Computed values

Cs2HgS2 (I4/mmm, no. 139) / DFT (PBEsol) / electron effective mass: 0.50 m_e
K6B2SbAsP2 (P1, no. 1) / r2SCANh / theoretical band gap: 2.28 eV
CdI2-type VI2 (P-3m1), +3% uniaxial strain along [1-100], other dimensions held / r2SCAN+D3(BJ) / largest spin moment on one atom: 2.826 μB / energy relative to the unstrained cell: 5.474 meV/atom / uniaxial stress, positive in tension: 1.767 GPa
Hg4ZnSe2Te3 (R3m, no. 160) / Stillinger-Weber (force field) / shear modulus (Hill average): 16.56 GPa / Young's modulus (Hill average): 44.55 GPa / elastic constant C11: 69.63 GPa / elastic constant C12: 36.57 GPa / elastic constant C13: 35.24 GPa / elastic constant C33: 79.01 GPa